Calculated properties

With r²SCAN, we obtain for the I2 stacking fault on (0001) in a random wurtzite Al0.667Sc0.333N alloy (without segregation) (remark: a relaxation didn't converge) a fault-normal expansion of 0.222 Å.
Calculations on the gas-phase dissociative ionization e⁻ + WBr4 → WBr3 + Br⁺ + 2 e⁻ with r²SCAN-D4//ωB97X-D3(BJ) (remark: not checked against measurements) yield a thermochemical reaction threshold ΔE(0 K) of 15.30 eV.
With PBEsol + a Boltzmann size-effect model, we obtain for MoPt<sub>2</sub> [Immm, no. 71] ((110) top surface, current in that plane and perpendicular to [1-11], single crystal with fully diffuse surfaces) (remark: not checked against measurements; its bulk resistivity comes from a calculation that missed its lab check; the lattice has imaginary phonons at 295 K in one or more functionals) an electrical resistivity as a 5 nm thin film at 295 K of 29.2 micro-ohm cm, an electrical resistivity as a 10 nm thin film at 295 K of 23.3 micro-ohm cm and an electrical resistivity as a 20 nm thin film at 295 K of 20.1 micro-ohm cm.
With GGA-PBEsol, we obtain for Al<sub>0.75</sub>Sc<sub>0.25</sub>N in the flat-layer P6_3/mmc-type hexagonal structure (planarity imposed), 16.7% of cation sites occupied by La (clamped to the wurtzite phase's (0001) plane at +3% biaxial strain, one quasi-random Al28Sc12La8N48 cell) (remark: not checked against measurements) an a-axis lattice parameter of 3.468 Å and a unit-cell parameter c of 4.628 Å.
Calculations on Hf<sub>5</sub>GaSn<sub>3</sub> [P6<sub>3</sub>/mcm, no. 193] (r2SCAN structure) with PBEsol + Boltzmann transport with a constant relaxation time (remark: the same calculation in r2SCAN missed its lab check on Hall coefficients for a constant mean free path; so anisotropic that a polycrystal's value can lie far from the mean) yield a normal Hall coefficient at 295 K (low field along a, negative for n-type conduction) of -0.125 ×10⁻¹⁰ m³/C, an ordinary part of the weak-field Hall coefficient at 295 K for H//c (R<sub>H</sub> < 0 if electron-like) of 2.25 ×10⁻¹⁰ m³/C and a directionally averaged low-field Hall coefficient R<sub>0</sub> at T = 295 K of 0.666 ×10⁻¹⁰ m³/C.
Calculations on a two-atom system of uncharged C and Mg in free space (lowest electronic state found, spin-unrestricted) with scalar-relativistic r²SCAN yield a net unpaired electron count at an internuclear distance of 0.7 Å of 2, a net unpaired electron count at an internuclear distance of 0.8 Å of 0.00, a net unpaired electron count at an internuclear distance of 0.9 Å of 0.00, a net unpaired electron count at an internuclear distance of 1 Å of 0.00, a net unpaired electron count at an internuclear distance of 1.1 Å of 2 and a net unpaired electron count at an internuclear distance of 1.2 Å of 2.
With r²SCAN with HSE06 band edges, we obtain for interstitial Co in InAl7N8 [Cm] (an ordered alloy, with the pure elements as reservoirs) (remark: a lower state may be missing; not checked against measurements) a defect formation energy E^f for a mid-gap Fermi level of 4.15 eV and a thermodynamically stable charge state at E<sub>F</sub> = E<sub>VBM</sub> + E<sub>g</sub>/2 of 1 e.
With GGA-PBEsol, we obtain for a Ru monomer at a triangular-microfacet B step of Ru(0001) with every third edge atom replaced by In (remark: the adatom is metastable, as it's lower once it enters or rearranges the surface; functionals disagree on its spin; the added element's arrangement is assumed) an energy change on moving from the terrace to the foot of the step of -0.617 eV.
With ωB97M-V//ωB97X-D3(BJ), we obtain for the gas-phase dissociation ReO2(OMe) → ReO2 + OCH3 (remark: not checked against measurements) a dissociation energy at 0 K of 4.82 eV.
With LAK with a full core hole on r²SCAN geometries, we obtain for an O atom (neighbours Ga at 1.86 Å (which has 4 O), In at 2.10 Å (6 O), In at 2.11 Å (6 O)) in amorphous In-Ga-Zn oxide (In:Ga:Zn = 4:2:3) (defect-free, quenched sample 3, rearranged to a lower form, 1 eV broadening, energy scale calibrated to ZnO's measured peak) (remark: not checked against measurements; a learned potential made the glass) a X-ray absorption cross-section σ at O K-edge peak 1 of 3 of 0.91 Mb, an absolute height of the 2nd of 3 peaks in the oxygen K-edge absorption spectrum of 0.70 Mb and an O K-edge NEXAFS cross section at the 3rd of 3 maxima of 0.87 Mb.
Calculations on the reaction Si-C + H2O → Si-OH + H-C of one molecule with one Si-C bond in hydrogenated amorphous silicon carbide (SiC:H) with 42% H (modelled as Si40C44H60) (at one 1.9 Å bond picked for a low transition state, with the attacked Si bonded to 4 C, and the leaving C to 4 Si at angles of 86°, 121° and 122° to the bond) with rev-vdW-DF2 on r²SCAN+rVV10 geometries (remark: barely checked against measurements; the glass is a bond-switching model; probably about 0.2 eV too low, to judge by coupled cluster on molecules) yield a relative TS energy ΔE<sub>TS</sub> (w.r.t. the gas-phase reactant and guest-free glass) of 1.14 eV and a transition-state energy above the molecule's lowest state beside the bond of 1.34 eV.
With HSE06 on r²SCAN+rVV10 geometries, we obtain for monoclinic (P21/c) ZrO2 with Al on 6.25% of the cation sites, compensating vacancies on 1.56% of the O sites and uncompensated vacancies on 3.12% of the O sites (stress-free, one quasi-random Zr30Al2O61 cell) (remark: not checked against measurements) a calculated electronic band gap (counting any defect levels) of 1.5 eV.
With ωB97X-D3(BJ), we obtain for gaseous ZrCl4(PH3)⁻ (doublet, anion of: tetrachloro(phosphine)zirconium) a zero-point vibrational energy of 0.850 eV.
With HSE06, we obtain for a C atom (bonded to 1 O at 1.48 Å and 3 Si at 1.89 to 1.91 Å; 3.2 Å from the defect's centre; 0.8 Å into the 4H-SiC from the interface at the C face (000-1) of 4H-SiC) at a C dangling bond (backed by three Si) with added F (charge 0; at the interface at the C face (000-1) of 4H-SiC) in a stack of SiO<sub>2</sub> on the {0001} faces of 4H-SiC (structural model 3) (remark: one small model of the interface) an IAO-derived net atomic charge q(C) in the ground state of -0.56 e.
Calculations on the reaction MoCl5 → MoCl4* + Cl* at a full inhibitor layer of hexafluoroacetylacetone (enol) (bound by Hhfac → C5HO2F6* + ½ H2; 2.6 per nm²) on bare Mo(110) surface (1.54 nm² cell, gas at 10 Pa) with transition-state theory on optB88-vdW//r²SCAN+rVV10 (remark: not checked against measurements; from a constrained structure, not a true saddle; its electronic state is in doubt; the product can fall back, so it assumes a further step that takes 1 s; the top may be a constrained point on the way into the layer; with estimated vibrations) yield a log10 of the site-normalized net reaction rate in s⁻¹ at 250 °C, with competing channels neglected of -8.1, a log10 of the site-normalized net reaction rate in s⁻¹ at 400 °C, with competing channels neglected of -9.5 and a log10 of the site-normalized net reaction rate in s⁻¹ at 550 °C, with competing channels neglected of -10.3.
Calculations on the (21-30)-plane 180° domain wall of wz-AlN (an IDB* with a kink every 2½ cells, whose step moves those kinks, at -1% biaxial strain across the polar axis) with r²SCAN+rVV10 (remark: this method missed its lab check) yield a dilatation normal to the domain wall of 3 pm.
Calculations on the reaction Ru(tmm)(CO)3 → Ru(tmm)(CO)2* + CO (Ru(tmm)(CO)3 = tricarbonyl(trimethylenemethane)ruthenium) on amorphous InGaZnO<sub>4</sub> with 6.9 OH per 100 Å² of surface (1.16 nm² cell) with rev-vdW-DF2//r²SCAN+rVV10 (remark: not checked against measurements; one patch of a glass that a learned potential made; the slab has a lower form) yield a reaction energy from the separated reactants to the adsorbed products of 0.54 eV, an overall reaction energy, separated reactants to separated products of 0.63 eV and a desorption energy E<sub>des</sub> of the gas-phase product of 0.09 eV.
Calculations on methoxo(methyl)bis(methylcyclopentadienyl)hafnium adsorbed on a full inhibitor layer of butylphosphonic acid (bound by BuPO3H2 + OH* → PC4H10O3* + H2O; 3.4 per nm²), less one molecule per cell, on amorphous SiO<sub>2</sub> with 4.1 OH per 100 Å² of surface (1.45 nm² cell, gas at 10 Pa) with transition-state theory on optB88-vdW//r²SCAN+rVV10 (remark: not checked against measurements; a better pose may have been missed; one patch of a glass that a learned potential made; the slab has a lower form; with estimated vibrations) yield a log10 θ<sub>eq</sub> of the intact molecule at 250 °C, neglecting reactions of -3.4.
Calculations on hydrolytic Si–O cleavage facilitated by aqueous H<sub>2</sub>PO<sub>4</sub>⁻ in a SiF<sub>3</sub>-OSi(OH)<sub>3</sub> cluster representing SiO<sub>2</sub> (3 further explicit waters, etchant at 1 mol/L, associative path) with LC-ωPBE-D3(BJ)/SMD//B3LYP-D4 (remark: this method missed its lab check; the vibrations don't confirm a saddle) yield a ΔG<sub>TS1</sub> relative to the sum of the isolated reactants (Si–O bond making, T = 25 °C) of 9.4 kJ mol⁻¹.
With CCSD(T)//ωB97X-D3(BJ), we obtain for the gas-phase dissociation SiF3Br → SiF3 + Br (remark: not checked against measurements) a dissociation energy at 0 K of 4.25 eV.
Calculations on gaseous Sb(vinyl)2 (name: divinylantimony) with binary-encounter-Bethe (BEB) theory on Hartree-Fock orbitals with an ωB97M-V threshold (remark: not checked against measurements) yield a 50 eV total electron ionisation (EI) cross-section of 14.0 Å², a 70 eV total electron ionisation (EI) cross-section of 14.3 Å², a 100 eV total electron ionisation (EI) cross-section of 13.5 Å², a 200 eV total electron ionisation (EI) cross-section of 10.3 Å², a 500 eV total electron ionisation (EI) cross-section of 5.85 Å² and a 1000 eV total electron ionisation (EI) cross-section of 3.50 Å².
With r²SCAN, we obtain for a defect pair of hydrogen at an interstitial site and substitutional titanium on the silicon site (H<sub>i</sub>–Ti<sub>Si</sub>) in beta-trisilicon tetranitride [P6<sub>3</sub>/m, no. 176] (charge -1, Cs symmetry, local vibrational mode: the highest of 8, mainly a stretch of Ti-H) a H→D isotope shift of the defect's harmonic vibrational frequency of -465.9 cm^-1 and a harmonic isotopic frequency ratio ω_H/ω<sub>D</sub> (D substituted for the H atom of the defect) of 1.370.
With RPBE on rescaled r²SCAN geometries, we obtain for F bound to the Si vacancy in nickel monosilicide [Pnma, no. 62] (F next to 3 Ni, including the vacancy's formation, F taken from HF with release of H2, removed Si referred to the pure element) (remark: not checked against measurements) a heat of solution without zero-point correction of 2.93 eV and a ΔE<sub>sol</sub> (with r2SCAN ZPE correction) of 2.87 eV.
Calculations on the gas-phase reaction TaCl2(NMe2)3 → TaCl(NMe2)3 + Cl with a collision-limit estimate on r²SCAN-D4//PBE0-D3(BJ) (remark: not checked against measurements) yield an upper bound on log10(k∞/s⁻¹) at 200 °C of -28.4, an upper bound on log10(k∞/s⁻¹) at 300 °C of -20.5 and an upper bound on log10(k∞/s⁻¹) at 400 °C of -14.9.